HfAl₂O₅ in the amorphous state, reaction Hf-O + NH3 → Hf-NH2 + H-O of one molecule with one Hf-O bond, one typical site with d(Hf–O) = 2 Å, CN(attacked Hf) = 7 O, CN(leaving O) = 1 Al + 2 Hf, angles at O = 103° and 121° to this bond by rev-vdW-DF2 on r2SCAN+rVV10 geometries (remark: barely checked against measurements; a learned potential made the glass; other bonds change too; probably about 0.2 eV too low, to judge by coupled cluster on molecules; the search is unsure in glasses with a metal; the attacked bond doesn't fully break) => TS energy (relative to the isolated molecule and bare glass) 2.63 eV, activation energy relative to the molecule's lowest-energy state next to the bond 1.79 eV
β-Si₃N₄(0001) (NH₂: 6.0 nm⁻², NH: 6.0 nm⁻²), etch step (*N)SiF3 + HCl(g) + NH3(g) → *NH + NH3(g) + SiClF3(g) (HCl breaking the last Si-N back bond, with NH3 as the proton's relay; once the site has reacted with 2 HF), 1.50 nm² surface cell by HSE06-D3(BJ)//r2SCAN+rVV10 (remark: r2SCAN+rVV10 missed its lab check on barriers; a higher saddle may lie on the way) => transition-state energy relative to the separated reactants -0.38 eV, backward barrier from the surface-bound products 1.14 eV
AlN(10-10) fully covered by OH on the top Al sites and H on the top N sites, one per site, reaction O-H* + WF6 → O-WF5* + HF (first ligand exchange), 0.93 nm² surface cell by r2SCAN+rVV10 (remark: this method missed its lab check on barriers) => transition-state energy relative to the separated reactants -0.88 eV, backward barrier from the adsorbed products 0.38 eV
fluorosilicate glass (SiOF) with 7 atomic percent fluorine (model composition Si₃₆F₈O₆₈), reaction Si-F + H2S → Si-SH + HF of one molecule with one Si-F bond, one 1.58 Å bond sampled as typical, leaving F initially bonded to 1 Si, attacked Si lying 1.58 Å from its F neighbour and 1.60, 1.62 and 1.62 Å from its three O neighbours by PBE0-D3(BJ) on r2SCAN+rVV10 geometries (remark: barely checked against measurements; the glass is a bond-switching model; probably about 0.2 eV too low, to judge by coupled cluster on molecules) => TS energy (relative to the isolated molecule and bare glass) 1.83 eV, activation energy relative to the molecule's lowest-energy state next to the bond 2.28 eV
bare Ti(0001), reaction N2H4 → NHNH2* + H* (dissociative adsorption), 1.19 nm² cell by rev-vdW-DF2//r2SCAN+rVV10 (remark: r2SCAN+rVV10 missed its lab check on barriers; its electronic state is in doubt; r2SCAN+rVV10's magnetism here may be an artefact) => transition-state energy relative to the separated reactants -1.49 eV, energy barrier of the reverse step 2.32 eV
silicon-rich hydrogenated amorphous silicon nitride (SiN:H) with 13% H (modelled as Si52N56H16), reaction Si-H + HCl → Si-Cl + H2 of one molecule with one Si-H bond, at one 1.48 Å bond picked as typical, with the attacked Si bonded to 1 H, 2 N and 1 Si, and the leaving H to 1 Si by rev-vdW-DF2 on r2SCAN+rVV10 geometries (remark: barely checked against measurements; the glass is a bond-switching model; probably about 0.2 eV too low, to judge by coupled cluster on molecules; the highest of 2 saddles; a higher saddle may lie on the way) => TS energy (relative to the isolated molecule and bare glass) 1.39 eV, activation energy relative to the molecule's lowest-energy state next to the bond 0.90 eV
α-quartz SiO2(0001) with 9.7 geminal silanols per nm², etch step (*O)2SiF(OH) + HF(g) + HF(g) → (*O)SiF2(OH) + *OH + HF(g) (HF breaking the Si-O back bond, with a second HF as the proton's relay), 1.44 nm² cell by rev-vdW-DF2//r2SCAN+rVV10 (remark: r2SCAN+rVV10 missed its lab check on barriers; a higher saddle may lie on the way; the saddle may be that of another motion) => transition-state energy relative to the separated reactants 0.63 eV
La₂Hf₂O₇ in the amorphous state, reaction Hf-O + NH3 → Hf-NH2 + H-O of one molecule with one Hf-O bond, at one 1.99 Å bond picked for a low product, with the attacked Hf bonded to 5 O, and the leaving O to 2 Hf and 2 La at angles of 95°, 124° and 127° to the bond by r2SCAN+rVV10 (remark: barely checked against measurements; a learned potential made the glass; other bonds change too; probably about 0.2 eV too low, to judge by coupled cluster on molecules; the search is unsure in glasses with a metal; the attacked bond doesn't fully break; a higher saddle may lie on the way) => TS energy (relative to the isolated molecule and bare glass) 0.88 eV
Ge(110) with one H on each top Ge atom, etch step (*Ge)(*GeH)2GeI + I(g) → (*GeH)2GeI2 + *Ge• (I• breaking the Ge-Ge back bond), 1.36 nm² surface cell by r2SCAN+rVV10 (remark: this method missed its lab check on barriers; semilocal DFT tends to lower or remove radicals' barriers; without the halogen atom's spin-orbit coupling) => transition-state energy relative to the separated reactants -0.15 eV
organosilicate glass (SiCOH) with one methyl group to three Si (modelled as Si30C10O55H30), reaction Si-CH3 + H2S → Si-SH + CH4 of one molecule with one Si-CH3 bond, at one 1.84 Å bond picked for a low product, with the attacked Si bonded to 3 O and 1 C, and the leaving C to 3 H and 1 Si at angles of 110°, 111° and 112° to the bond by r2SCAN+rVV10 (remark: barely checked against measurements; the glass is a bond-switching model; probably about 0.2 eV too low, to judge by coupled cluster on molecules) => TS energy (relative to the isolated molecule and bare glass) 2.19 eV, activation energy relative to the molecule's lowest-energy state next to the bond 2.63 eV
4H-SiC(000-1) with one H on each top C atom, etch step (*Si)3CH + O(g) → (*Si)3C• + OH(g) (O• taking H), 0.98 nm² surface cell by rev-vdW-DF2//r2SCAN+rVV10 (remark: r2SCAN+rVV10 missed its lab check on barriers; on the hexagonally stacked one of this polytype's two terraces; semilocal DFT tends to lower or remove radicals' barriers) => transition-state energy relative to the separated reactants -0.63 eV
(2×1) Si(100) with H on every dimer atom, one each, etch step (*Si)2SiI2 + I(g) → (*Si)SiI3 + *Si• (I• breaking the Si-Si back bond; once the site has reacted with 1 HI), 1.18 nm² surface cell by rev-vdW-DF2//r2SCAN+rVV10 (remark: r2SCAN+rVV10 missed its lab check on barriers; a barrierless path may exist; a structure isn't fully relaxed; its electronic state is in doubt; semilocal DFT tends to lower or remove radicals' barriers; without the halogen atom's spin-orbit coupling) => transition-state energy relative to the separated reactants -0.59 eV
Si₃₆O₇₅H₆ model of amorphous SiO₂ with a 1:6 OH-to-Si ratio, reaction Si-O + H2S → Si-SH + H-O of one molecule with one Si-O bond, for one 1.61 Å Si–O bond selected for low product energy, attacked Si coordinated by 4 O, leaving O by 2 Si, Si–O–Si angle 141° by PBE0-D3(BJ) on r2SCAN+rVV10 geometries (remark: barely checked against measurements; the glass is a bond-switching model; probably about 0.2 eV too low, to judge by coupled cluster on molecules) => TS energy (relative to the isolated molecule and bare glass) 1.57 eV, activation energy relative to the molecule's lowest-energy state next to the bond 1.89 eV
hydroxylated monoclinic ZrO2(-111), with 4.5 bridging OH per nm², reaction O-Zr(C5H5)(NMe2)2* + O3 → O-Zr(C5H5)(NMe2)(NMeCH2-OOOH)* (oxidant's insertion; following O-H* + ZrCp(NMe2)3 → O-Zr(C5H5)(NMe2)2* + HNMe2; the grafted Zr is bonded to two O of the surface), 1.33 nm² cell by r2SCAN+rVV10 (remark: not checked against measurements; a barrierless path may exist; a lower path may exist; a spin crossing wasn't calculated; one determinant describes ozone poorly; other bonds change too) => transition-state energy relative to the separated reactants -0.38 eV, reverse activation energy from an intermediate 2.46 eV
H-containing amorphous SiBCN (8 at.% H, simulated as Si₂₈B₂₄N₅₄C₈H₁₀), reaction B-C + CH3OH → B-OCH3 + H-C of one molecule with one B-C bond, reaction at B having 2 B–N and 1 B–C bonds, cleaving a representative 1.6 Å bond to C that is 4-fold coordinated by B at 108°, 118° and 119° to the cleaved bond by PBE0-D3(BJ) on r2SCAN+rVV10 geometries (remark: barely checked against measurements; the glass is a bond-switching model; this glass's gap and easiest reactions may be those of defects; probably about 0.2 eV too low, to judge by coupled cluster on molecules) => TS energy (relative to the isolated molecule and bare glass) 1.33 eV, activation energy relative to the molecule's lowest-energy state next to the bond 2.15 eV
non-crystalline SiC hydrogenated to 42 at.% H (cell formula Si₄₀C₄₄H₆₀), reaction Si-CH3 + CH3OH → Si-OCH3 + CH4 of one molecule with one Si-CH3 bond, one representative site: d(Si–C) = 1.88 Å, attacked Si neighbors 4 C, leaving C neighbors 3 H + 1 Si, ∠Si–C–X = 106°, 108°, 120° from this bond by r2SCAN on r2SCAN+rVV10 geometries (remark: barely checked against measurements; the glass is a bond-switching model; probably about 0.2 eV too low, to judge by coupled cluster on molecules) => TS energy (relative to the isolated molecule and bare glass) 2.71 eV, activation energy relative to the molecule's lowest-energy state next to the bond 1.94 eV
TiSi₂O₆ in the amorphous state, reaction Si-O + NH3 → Si-NH2 + H-O of one molecule with one Si-O bond, representative scissile bond of 1.63 Å, attacked Si center 4-fold coordinated by O, departing O 2-fold by Si with a bond angle of 126° by r2SCAN+rVV10 (remark: barely checked against measurements; a learned potential made the glass; other bonds change too; probably about 0.2 eV too low, to judge by coupled cluster on molecules; the search is unsure in glasses with a metal; counted from a lower form of the glass) => TS energy (relative to the isolated molecule and bare glass) 1.69 eV
Si0.5Ge0.5(100)-(2×1), with one Cl on each dimer atom, etch step (*Ge)2(*GeCl)SiCl + Cl(g) → (*Ge)(*GeCl)SiCl2 + *Ge• (Cl• breaking the Si-Ge back bond, from the Si side), at a site where one Si atom starts bonded to Cl at 2.04, Ge at 2.38, Ge at 2.39, Ge at 2.46 Å, 1.22 nm² cell by HSE06-D3(BJ)//r2SCAN+rVV10 (remark: this method missed its lab check on barriers; one random arrangement of the alloy; semilocal DFT tends to lower or remove radicals' barriers; the saddle may be that of another motion; without the halogen atom's spin-orbit coupling) => transition-state energy relative to the separated reactants -0.23 eV
amorphous Ga2O3, reaction Ga-O + HF → Ga-F + H-O of one molecule with one Ga-O bond, at one 1.84 Å bond picked as typical, with the attacked Ga bonded to 5 O, and the leaving O to 3 Ga at angles of 99° and 129° to the bond by r2SCAN on r2SCAN+rVV10 geometries (remark: barely checked against measurements; a learned potential made the glass; other bonds change too; probably about 0.2 eV too low, to judge by coupled cluster on molecules; the search is unsure in glasses with a metal; the attacked bond doesn't fully break) => TS energy (relative to the isolated molecule and bare glass) 0.83 eV, activation energy relative to the molecule's lowest-energy state next to the bond 1.41 eV
LaAlO₃ in the amorphous state, reaction Al-O + NH3 → Al-NH2 + H-O of one molecule with one Al-O bond, one scissile bond (1.78 Å, chosen for a low TS), attacked Al center bound to 4 O, leaving-group O to 2 Al and 2 La at 99°, 109° and 136° to the scissile bond by PBE0-D3(BJ) on r2SCAN+rVV10 geometries (remark: barely checked against measurements; a learned potential made the glass; other bonds change too; probably about 0.2 eV too low, to judge by coupled cluster on molecules; the search is unsure in glasses with a metal; includes a lasting rearrangement of the glass) => TS energy (relative to the isolated molecule and bare glass) 0.38 eV
hydrogenated amorphous silicon, with 10% H (modelled as H12Si108), reaction Si-H + HCl → Si-Cl + H2 of one molecule with one Si-H bond, at one 1.49 Å bond picked for a low transition state, with the attacked Si bonded to H at 1.49, Si at 2.34, Si at 2.36 and Si at 2.37 Å, and the leaving H to 1 Si by r2SCAN on r2SCAN+rVV10 geometries (remark: barely checked against measurements; a learned potential made the glass; other bonds change too; some cells of the glass have a lower form; probably about 0.2 eV too low, to judge by coupled cluster on molecules; the highest of 3 saddles; a higher saddle may lie on the way) => TS energy (relative to the isolated molecule and bare glass) 1.08 eV
GeSe in the amorphous state, reaction Ge-Se + NH3 → Ge-NH2 + H-Se of one molecule with one Ge-Se bond, at a typical bond of length 2.4 Å, where the Ge under attack has 2 Se and 2 Ge neighbors and the departing Se has 2 Ge, at 94° to the bond by rev-vdW-DF2 on r2SCAN+rVV10 geometries (remark: barely checked against measurements; a learned potential made the glass; other bonds change too; probably about 0.2 eV too low, to judge by coupled cluster on molecules; a higher saddle may lie on the way) => TS energy (relative to the isolated molecule and bare glass) 1.56 eV, activation energy relative to the molecule's lowest-energy state next to the bond 1.26 eV
GeS₂ in the amorphous state, reaction Ge-S + HBr → Ge-Br + H-S of one molecule with one Ge-S bond, representative scissile bond of 2.21 Å, attacked Ge center 4-fold coordinated by S, departing S 2-fold by Ge with a bond angle of 98° by rev-vdW-DF2 on r2SCAN+rVV10 geometries (remark: barely checked against measurements; a learned potential made the glass; probably about 0.2 eV too low, to judge by coupled cluster on molecules; leaves out any barrier to the bond's final parting) => TS energy (relative to the isolated molecule and bare glass) 0.95 eV, activation energy relative to the molecule's lowest-energy state next to the bond 0.60 eV
amorphous As2Se3, reaction As-As + HCl → As-Cl + H-As of one molecule with one As-As bond, at one 2.53 Å bond picked for a low product, with the attacked As bonded to 2 Se and 1 As, and the leaving As to 1 Se and 2 As at angles of 85° and 95° to the bond by PBE0-D3(BJ) on r2SCAN+rVV10 geometries (remark: barely checked against measurements; a learned potential made the glass; probably about 0.2 eV too low, to judge by coupled cluster on molecules) => TS energy (relative to the isolated molecule and bare glass) 1.46 eV, activation energy relative to the molecule's lowest-energy state next to the bond 1.53 eV